r²SCAN run on orthorhombic Ca₆PdSb₂Au₃ [Immm, orthorhombic] finished: avg. distance from Sb to its 8 NNs = 3.237 Å